Calculated properties

GeMo2SiTa2 (space group #99) | r2SCAN meta-GGA | density: 11.40 g/cm³ | mean distance to the nearest neighbour: 2.613 Å | lattice constant a: 3.693 Å | lattice constant c: 6.993 Å | mean distance from the Mo site to its 8 nearest neighbours: 2.640 Å
InGa5AlSb7 (space group R3m) | r²SCAN+SOC | formation energy: -0.22 eV/atom
Ge2IrLaMg (space group #119) | r²SCAN+SOC | volume: 19.7 Å³/atom
GaLa2Pt (space group #38) | SevenNet-l3i5 (machine-learned potential) | formation energy: -0.89 eV/atom
AsNbP3Ta3 (space group #8) | DFT-LDA (remark: doubtful: it includes the strain energy of another functional's geometry) | formation energy: -0.94 eV/atom
MgO4Sn3 (space group #25) | rVV10 (remark: without LO-TO splitting) | highest zone-center phonon: 582 cm-1
GaHf2In (space group #123) | MS2 (remark: doubtful) | mean Fermi velocity: 4.401 10⁵ m/s
Cu2STe (space group #115) | r2SCAN meta-GGA | formation energy: -0.20 eV/atom
GeNbTa (space group #69), +2% uniaxial strain along [001] | r2SCAN meta-GGA | density of states within about 0.2 eV of the Fermi level: 0.643 states/eV per atom | energy relative to the unstrained cell: 5.337 meV/atom | uniaxial stress, positive in tension: 4.967 GPa
N2Sc3 (space group #164), +1.5% biaxial strain in the (0001) plane | GGA-PBEsol (remark: without LO-TO splitting) | highest zone-center phonon: 525 cm-1
CuAu-ordered AlAs2Ga (space group #115), at 3 GPa | r2SCAN meta-GGA | calculated band gap: 1.60 eV
Ag2SiTe4Zn (space group #121) | GGA-PBEsol | elastic constant C44: 23.11 GPa | Poisson's ratio (Hill average): 0.351 | longitudinal speed of sound in a polycrystal: 3.516 km/s | transverse speed of sound in a polycrystal: 1.683 km/s | elastic Debye temperature: 183.3 K
GaLaNi2 (space group #166), on the lattice of LaNi2Si | HSE06 hybrid DFT | calculated band gap: 0.00 eV
AlBiCdSe (space group #160) | TASK | hole mass (harmonic mean over directions): 0.146 m_e
Pd4GeSi (space group P4/mmm) | PET-OMat-S (machine-learned potential) | bulk modulus: 140 GPa
PtTa (space group #51) | GGA-PBEsol | volume: 15.9 Å³/atom
tetragonal SrC2 (space group I4/mmm), -1.5% biaxial strain in the (001) plane | MACE-MPA-0+D3(BJ) (machine-learned potential) | energy relative to the unstrained cell: 4.462 meV/atom | mean in-plane stress, positive in tension: -2.686 GPa
BaK2O2 (space group #164) | BEEF-vdW | bulk modulus: 21 GPa
RbScCdF6 (space group P312) | r2SCAN meta-GGA (remark: doubtful) | hole mass (harmonic mean over directions): 7.580 m_e
Au3Bi2Ga (space group #139) | r2SCAN meta-GGA | formation energy: 0.02 eV/atom
HfNSc2 (space group #71) | HSE03 | density of states within about 0.2 eV of the Fermi level: 0.573 states/eV per atom | mean Fermi velocity: 3.330 10⁵ m/s
AlCuNi (space group #63), +1.2% biaxial strain in the (010) plane | GGA-PBEsol (remark: without LO-TO splitting) | highest zone-center phonon: 344 cm-1
MoIr (space group Cmmm) | HSE12s (remark: doubtful: it relaxed to a cell whose proportions differ from the given one's by over 8%) | lowest optical phonon at the zone centre (negative if imaginary): -100.9 cm⁻¹
LiNbO3-type ZnTiO3 (space group R3c), -0.8% uniaxial strain along [1-100] | TASK | calculated smallest direct gap: 3.689 eV [experimental value: unstrained ZnTiO3 (R-3): band gap 3.06 eV]
zinc telluride | GW (G0W0 from PBEsol) | calculated band gap: 2.14 eV [experimental value: band gap 2.2 eV (cubic, 298 K)]
ZnHfF6 (space group R-3), on the lattice of ZnTiF6 | HSE06 hybrid DFT | calculated band gap: 8.78 eV
Ag9Au (space group #123) | DFT-LDA (remark: doubtful: it includes the strain energy of another functional's geometry) | formation energy: 0.02 eV/atom
cubic ceria, +2% biaxial strain in the (001) plane, other dimensions held | HSE06 hybrid DFT | calculated band gap: 3.29 eV [experimental value: unstrained CeO2 (Fm-3m): band gap 3.19 eV]
Mg2MoO8Sc2W (space group #12), at 15 GPa | HSE06 hybrid DFT (remark: not the ground state) | lowest optical phonon at the zone centre (negative if imaginary): -272.1 cm⁻¹
In2AsBi (space group I-42d) | GGA-PBEsol (remark: without LO-TO splitting) | highest zone-center phonon: 206 cm-1
LaY2NO2 (space group P-3m1), on the lattice of LaSc2NO2 | GGA-PBEsol | Drude plasma energy (mean over directions): 5.139 eV | Drude plasma energy (in the basal plane): 5.298 eV | Drude plasma energy (along c): 4.806 eV | resistivity times mean free path, ρλ (mean over directions): 14.93 10⁻¹⁶ Ω m² | resistivity times mean free path, ρλ (in the basal plane): 13.81 10⁻¹⁶ Ω m² | resistivity times mean free path, ρλ (along c): 17.81 10⁻¹⁶ Ω m²
AlAuTi (space group #216) | r2SCAN meta-GGA | lowest optical phonon at the zone centre (negative if imaginary): 227.8 cm⁻¹ | mean lattice thermal conductivity at 300 K: 24.57 W/(m K) | mean lattice thermal conductivity at 300 K with a single isotope of each element: 25.02 W/(m K)